First-principles data

Na2FeIrO6 (Cm)
functional: r2SCAN+U
largest spin moment within a sphere: 3.89 μB

Ti6MnFe (I4/mmm)
functional: DFT (r2SCAN)
largest spin moment within a sphere: 0.75 μB

Cs$_{3}$Pb$_{2}$CuF$_{9}$ (No. 12)
functional: r2SCAN+U
largest spin moment within a sphere: 0.79 μB

TaFeSi (No. 62)
functional: DFT (r2SCAN)
largest spin moment within a sphere: 2.17 μB
mean spin splitting in the top 1 eV of filled states: 0.081 eV
mean spin splitting in the bottom 1 eV of empty states: 0.052 eV
best other order less best altermagnet: 31 meV per magnetic atom

Na$_{5}$Co$_{2}$S$_{4}$Br (No. 107)
functional: DFT (r2SCAN)
largest spin moment within a sphere: 2.27 μB
mean spin splitting in the top 1 eV of filled states: 0.004 eV
mean spin splitting in the bottom 1 eV of empty states: 0.009 eV
best other order less best altermagnet: 2.9 meV per magnetic atom

YCoPd$_{2}$Ga$_{4}$ (No. 166)
functional: DFT (r2SCAN)
largest spin moment within a sphere: 1.50 μB

HfFeCoSn (F-43m)
functional: DFT (r2SCAN)
largest spin moment within a sphere: 1.75 μB

NbFe$_{3}$Ga$_{2}$ (No. 12)
functional: DFT (r2SCAN)
largest spin moment within a sphere: 2.52 μB

Cs$_{3}$Tl$_{3}$VBr$_{8}$ (No. 166)
functional: r2SCAN+U+rVV10
largest spin moment within a sphere: 2.64 μB

TlFe(CO$_{3}$)$_{2}$ (No. 148)
functional: r2SCAN+U
largest spin moment within a sphere: 4.05 μB

Ca$_{3}$CoN$_{3}$ (No. 176)
functional: DFT (r2SCAN)
largest spin moment within a sphere: 2.22 μB

Sr2FeHfO6 (Fm-3m)
functional: r2SCAN+U
largest spin moment within a sphere: 3.57 μB

Sr$_{2}$MnPd$_{4}$As$_{3}$ (No. 115)
functional: DFT (r2SCAN)
largest spin moment within a sphere: 4.14 μB

RbCeMnS$_{3}$ (No. 63)
functional: r2SCAN+rVV10
largest spin moment within a sphere: 4.01 μB
best other order less best altermagnet: -18 meV per magnetic atom

V$_{3}$Mn$_{2}$Al$_{2}$ (No. 166)
functional: DFT (r2SCAN)
largest spin moment within a sphere: 2.79 μB

Rb$_{4}$KAg$_{3}$F$_{12}$ (No. 139)
functional: DFT (r2SCAN)
largest spin moment within a sphere: 0.83 μB